Compound; System; Method; Remark; Binding energy E_b of the magnesium 2p3/2 level with respect to the vacuum level of the surface without adsorbates (calibrated to one measured line) [eV]
pristine MgO(100); "surface Mg atom (bonded to 5 O, and to W of the adsorbate; level with the adsorbate-free surface's top heavy atom) beside intact adsorbed W(CO)6, surface coverage 0.71 nm⁻²"; HSE06 ΔSCF on r2SCAN+rVV10 geometries; "its lab check passed, but had no case like this; its calibration, in a metal, may not carry over"; 53.80